A neutral missing germanium atom (v_Ge) (next to 3 Ge, 3 Mo, 2 Si and 2 W) in WMoSiGe3 (space group Cm) (36 atoms per supercell, pure elements as reference) was studied in PBEsol, where its formation energy equals 1.84 eV.
A neutral missing niobium atom (v_Nb) in NbPd4 (space group I4/m) (supercell of 40 atoms, under niobium-rich conditions) was studied in r2SCAN+SOC (remark: doubtful: it includes the strain energy of another functional's geometry), where its formation energy equals 3.13 eV.
Neutral copper on the gallium site (Cu_Ga) (4-fold site) in Ca3Cu8Ga3 (space group P-1) (28 atoms per supercell, pure elements as reference) was studied in HSE06 (remark: doubtful: it includes the strain energy of another functional's geometry), where its formation energy equals 0.64 eV.
Within r2SCAN+D3(BJ)-ATM, a neutral Ti vacancy (13-fold site) in Ti6CuGa2 (space group P-62m) (27-atom cell, from the pure elements) is found to have a formation energy of 3.03 eV.
Within HSE06, neutral mercury on the rubidium site (Hg_Rb) in Rb2PdHg2Cl8 (space group C2/m) (26 atoms per supercell, pure elements as reference) is found to have a formation energy of 4.31 eV.
Neutral aluminum on the scandium site (Al_Sc) in ScAl2P3 (space group P-6m2) (24 atoms per supercell, pure elements as reference) was studied in r2SCAN, where its formation energy equals 3.15 eV.
A neutral missing aluminum atom (v_Al) in YAu8Al4 (space group P-1) (26 atoms per supercell, pure elements as reference) was studied in HSE06 (remark: doubtful: it includes the strain energy of another functional's geometry), where its formation energy equals 1.42 eV.
A neutral Ag-on-Te antisite (site 2 of 2) in ScAgTe2 (space group P2/m) (32-atom cell, from the pure elements) was studied in PET-OMat-S (machine-learned potential), where its formation energy equals 1.93 eV.
Within r2SCAN, a neutral missing carbon atom (v_C) in Ti2GaC (space group R-3m) (28 atoms per supercell, pure elements as reference) is found to have a formation energy of 3.43 eV.
Within BEEF-vdW, neutral tellurium on the zinc site (Te_Zn) (site 2 of 7) in Zn7S6Te (space group R3m) (42 atoms per supercell, pure elements as reference) (remark: doubtful: it includes the strain energy of another functional's geometry) is found to have a formation energy of 4.16 eV.
A neutral missing antimony atom (v_Sb) in Zr5Sb3S (space group P-31m) (54 atoms per supercell, pure elements as reference) was studied in HSE06 (remark: doubtful: it includes the strain energy of another functional's geometry), where its formation energy equals 3.44 eV.
Within r2SCAN, a neutral oxygen interstitial (O_i) in La3MnGaS7 (space group P63) (24 atoms per supercell, pure elements as reference) (remark: not the ground state) is found to have a formation energy of -0.68 eV.
A neutral Zr-on-Hf antisite in YHf2Zr3N6 (space group P-1) (36-atom cell, from the pure elements) was studied in HSE06 (remark: doubtful: it includes the strain energy of another functional's geometry), where its formation energy equals -0.18 eV.
A neutral missing silicon atom (v_Si) in Li4Sr3Si2N6 (space group C2/m) (45 atoms per supercell, pure elements as reference) was studied in PET-OMat-S (machine-learned potential), where its formation energy equals 9.05 eV.
Neutral iron on the copper site (Fe_Cu) in Sc8FeCu2 (space group C2/m) (33 atoms per supercell, pure elements as reference) was studied in r2SCAN+rVV10, where its formation energy equals 1.26 eV.
A neutral S vacancy (site 2 of 2) in Pb8S4Se3Te (space group P-1) (32-atom cell, from the pure elements) was studied in SCAN+rVV10 (remark: doubtful: it includes the strain energy of another functional's geometry), where its formation energy equals 2.42 eV.
A neutral hydrogen interstitial (H_i) in Ga5AlP3As3 (space group P3m1) (36 atoms per supercell, pure elements as reference) was studied in HSE06 (remark: doubtful: it includes the strain energy of another functional's geometry), where its formation energy equals 2.35 eV.
A neutral missing magnesium atom (v_Mg) in MgAgF4 (space group P21/c) (24 atoms per supercell, pure elements as reference) was studied in r2SCAN+SOC (remark: doubtful: it includes the strain energy of another functional's geometry), where its formation energy equals 10.32 eV.
The neutral indium self-interstitial (In_i) in Ca2Pt3InAl4 (space group P-4m2) (30 atoms per supercell, pure elements as reference) was studied in HSE06 (remark: doubtful: it includes the strain energy of another functional's geometry), where its formation energy equals 1.41 eV.
A neutral S-on-Te antisite (site 2 of 2) in Pb4SSeTe2 (space group P2/m) (32-atom cell, from the pure elements) was studied in PET-OMat-S (machine-learned potential), where its formation energy equals -0.15 eV.
Within SevenNet-l3i5 (machine-learned potential), a neutral missing arsenic atom (v_As) in SnSi2As4 (space group P-42m) (28 atoms per supercell, pure elements as reference) is found to have a formation energy of 0.94 eV.
Neutral nickel on the platinum site (Ni_Pt) (site 1 of 3) in Pt3PdNi7 (space group P1) (33 atoms per supercell, pure elements as reference) was studied in PBEsol, where its formation energy equals 0.31 eV.
Within SevenNet-l3i5 (machine-learned potential), a neutral Se-on-Ga antisite in Y4GaTeSe2 (space group P2/m) (32-atom cell, from the pure elements) is found to have a formation energy of -2.13 eV.
A neutral missing nickel atom (v_Ni) (next to 12 Ni) in CrNi3 (space group P4/mmm) (supercell of 36 atoms, under chromium-rich conditions) was studied in PBEsol, where its formation energy equals 1.80 eV.